First-principles data

cubic Rb₂S, +1.6% biaxial strain in the (001) plane, other dimensions held; PBE+D3(BJ); E(ε) − E(0) 2.288 meV per atom; direction-averaged in-plane stress σip (positive for tension) 0.629 GPa
rocksalt MgSe, +1.8% shear strain between [110] and [001]; SevenNet-l3i5 (machine-learned potential); E(ε) − E(0) 0.775 meV per atom; tangential stress 0.661 GPa
2H-SiC, -0.5% biaxial strain in the (10-10) plane; Tersoff (force field); E(ε) − E(0) 0.918 meV per atom; direction-averaged in-plane stress σip (positive for tension) -2.941 GPa
MgGeN2 (space group P3m1), -0.8% biaxial strain in the (0001) plane; LDA; E(ε) − E(0) 1.539 meV per atom; direction-averaged in-plane stress σip (positive for tension) -2.612 GPa
layered LiRhO₂, +1.6% uniaxial strain along [11-20]; PET-OMat-S (machine-learned potential); E(ε) − E(0) 1.296 meV per atom; σ_uniaxial (tensile > 0) 2.755 GPa
GaAl2P2Sb (space group P3m1), +1% uniaxial strain along [0001]; PBEsol; E(ε) − E(0) 0.881 meV per atom; σ_uniaxial (tensile > 0) 1.269 GPa
rutile GeO₂, -3.6% biaxial strain in the (001) plane, other dimensions held; PBE+D3(BJ); E(ε) − E(0) 40.75 meV per atom; direction-averaged in-plane stress σip (positive for tension) -20.38 GPa
CsCl-type YZn, +3% uniaxial strain along [001], other dimensions held; MACE-MPA-0 (machine-learned potential); E(ε) − E(0) 5.217 meV per atom; σ_uniaxial (tensile > 0) 2.340 GPa